{"formula": "ordered K0.5Li0.5BO2", "sg": "I-4, No. 82", "xc": "SOGGA", "formation energy [eV per atom]": -2.13}
{"formula": "CsNaO2Cl", "sg": "Cm, No. 8", "xc": "DFT-PBEsol", "lowest optical phonon at the zone centre (negative if imaginary) [cm⁻¹]": 62.07}
{"formula": "CdMgS2", "sg": "Pmn21", "case": "-1.2% uniaxial strain along [001]", "xc": "DFT-r2SCAN", "longest distance from S to its first shell of neighbours [Å]": 2.546, "mean transverse strain [%]": 0.502}
{"formula": "Ti6Ga2O", "sg": "P-3m1", "xc": "MACE-MPA-0 (machine-learned potential)", "lowest optical phonon at the zone centre (negative if imaginary) [cm⁻¹]": 82.26}
{"formula": "wurtzite MgSe", "sg": "P63mc", "case": "+1.2% biaxial strain in the (10-10) plane", "xc": "SOGGA11", "calculated smallest direct gap [eV]": 3.065, "lab value": "unstrained MgSe (zinc blende, F-43m): band gap 4.05 eV (300 K)"}
{"formula": "CsKPdI2Cl2", "sg": "P2/m", "xc": "TM", "mean electron effective mass [electron masses]": 0.51}
{"formula": "Ti3Co2Cu", "sg": "P-3m1, No. 164", "xc": "r2SCAN+rVV10", "calculated band gap [eV]": 0.00}
{"formula": "Ru2NiAl3", "sg": "Cmmm, No. 65", "xc": "HISS", "density of states within about 0.2 eV of the Fermi level [states/eV per atom]": 0.167}
{"formula": "YOs2GeAs", "sg": "I4mm", "xc": "MACE-MPA-0 (machine-learned potential)", "bulk modulus [GPa]": 143}
{"formula": "ordered Mg0.75Zn0.25Se", "sg": "Amm2, No. 38", "xc": "DFT-PBEsol", "formation energy [eV per atom]": -1.03}
{"formula": "HfW2S6", "sg": "P-31m, No. 162", "xc": "r2SCAN+D3(BJ)", "formation energy [eV per atom]": -1.01}
{"formula": "Pt2NiCuAl2", "sg": "R3m, No. 160", "xc": "DFT-HSE06", "density of states within about 0.2 eV of the Fermi level [states/eV per atom]": 0.296}